Simulation summary

amorphous-phase SiO2, reaction Si-O + H2S → Si-SH + H-O of one molecule with one Si-O bond, one bond selected for low E_product, r = 1.64 Å, θ(Si–O–Si) = 128°, nearest neighbors of attacked Si: 4 O, of leaving O: 2 Si
functional: PBE0-D3(BJ) on r2SCAN+rVV10 geometries
remark: not checked against measurements; a learned potential made the glass
energy of the unreacted molecule adjacent to the bond vs. the isolated molecule and guest-free glass: -0.40 eV

O-site vacancy in an amorphous InGaZnO4 model cooled at 270 K/ps, 168-atom model no. 5, E_F = E_CBM, chemical potential from ½O2
functional: HISS
remark: a learned potential made the glass; not checked against measurements; the highest saddle's energy is only estimated; corrected for the glass's own relaxation; a lower path may be missing
formation energy of the most stable site plus percolation barrier for migration, charge +2: 4.50 eV